Simulation summary

At the LDA level, Cd substituting for Ga in SrCu2Ga in R-3m (25% Cd) shows an average DOS within approximately ±0.4 eV of the Fermi level of 0.459 states/eV per atom.